formula, space group, theory, result
Sr2Pd3CuSi4, P-4m2, r²SCAN, number of electrons in occupied 4d states per Pd atom 9.3; DOS-weighted average of E − EF over occupied Pd 4d states -3.97 eV; number of electrons in occupied 3d states per Cu atom 9.7; DOS-weighted average of E − EF over occupied Cu 3d states -3.39 eV; number of electrons in occupied 3p states per Si atom 3.1; DOS-weighted average of E − EF over occupied Si 3p states -3.04 eV
CuCr4SnSe8, F-43m, r²SCAN, number of electrons in occupied 5p states per Sn atom 1.9; number of electrons in occupied 4p states per Se atom 4.6; DOS-weighted average of E − EF over occupied Se 4p states -3.79 eV
Sc3RuAl3Sn2, "P-62m, #189", r²SCAN, number of electrons in occupied 3d states per Sc atom 1.8; DOS-weighted average of E − EF over occupied Sc 3d states -1.94 eV; number of electrons in occupied 4d states per Ru atom 7.6; DOS-weighted average of E − EF over occupied Ru 4d states -2.16 eV; number of electrons in occupied 3p states per Al atom 2.3; DOS-weighted average of E − EF over occupied Al 3p states -3.41 eV
HfAsSe, "Immm, #71", r²SCAN, number of electrons in occupied 5d states per Hf atom 2.9; number of electrons in occupied 4s states per As atom 1.6; DOS-weighted average of E − EF over occupied As 4s states -10.87 eV; number of electrons in occupied 4p states per As atom 3.6; DOS-weighted average of E − EF over occupied As 4p states -3.03 eV; number of electrons in occupied 4p states per Se atom 4.5